DFT results

Task: estimate the r2SCAN result for Ba7Rh2O11 in I4/mmm.
Answer: ρ_calc 6.52 g/cc, formation energy with respect to competing phases 12 meV atom⁻¹, cohesion energy 5.15 eV/atom and DOS(EF) 0.26 per eV per atom

In experiments on LiGaSe2 (Pna21), the density is 4.24 g/cm³ (single crystal, calculated from X-ray cell).
Task: estimate the r2SCAN+rVV10 result for beta-NaFeO2-type lithium gallium diselenide.
Answer: ρ_calc 4.22 g/cc, formation energy with respect to competing phases -73 meV atom⁻¹ and cohesion energy 3.55 eV/atom

Q: What does r2SCAN give for Y2C2As in C2/m?
A: The ρ_calc is 5.04 g/cc and the DOS(EF) is 0.261 per eV per atom.

Task: estimate the r2SCAN+D4 result for LuSc2Te2Br5 in P-1.
Answer: ρ_calc 4.48 g/cc and formation energy with respect to competing phases 39 meV atom⁻¹

Q: What does r2SCAN give for AgV2S4 in I4_1/amd?
A: The ρ_calc is 4.26 g/cc, the cohesion energy is 4.33 eV/atom and the DOS(EF) is 0.42 per eV per atom.

Q: What does r2SCAN give for EuZr2NbN4 in R-3m?
A: The ρ_calc is 7.98 g/cc, the formation energy with respect to competing phases is 55 meV atom⁻¹, the cohesion energy is 6.52 eV/atom and the DOS(EF) is 0.40 per eV per atom.

Task: estimate the PBE result for L12 CoNi3.
Answer: ρ_calc 8.95 g/cc, formation energy with respect to competing phases 22 meV atom⁻¹, cohesion energy 4.81 eV/atom and DOS(EF) 1.63 per eV per atom

Q: What does r2SCAN give for ScPtCu in Pmma?
A: The ρ_calc is 10.19 g/cc, the formation energy with respect to competing phases is 49 meV atom⁻¹, the cohesion energy is 5.36 eV/atom and the DOS(EF) is 0.52 per eV per atom.

Q: What does r2SCAN+rVV10 give for Rb2AgInBr6 in Pmc21?
A: The ρ_calc is 4.69 g/cc, the formation energy with respect to competing phases is 39 meV atom⁻¹ and the cohesion energy is 2.92 eV/atom.

Q: What does r2SCAN give for ZnMo6S8 in P1?
A: The ρ_calc is 5.40 g/cc, the formation energy with respect to competing phases is 18 meV atom⁻¹, the cohesion energy is 4.72 eV/atom and the DOS(EF) is 0.59 per eV per atom.

Q: What does r2SCAN+U give for Li4Fe5(PO4)6 in P1?
A: The ρ_calc is 3.26 g/cc and the formation energy with respect to competing phases is 28 meV atom⁻¹.

Task: estimate the PBE result for Ta2CoB2 in Immm.
Answer: ρ_calc 13.26 g/cc, formation energy with respect to competing phases 9 meV atom⁻¹, cohesion energy 7.45 eV/atom and DOS(EF) 0.54 per eV per atom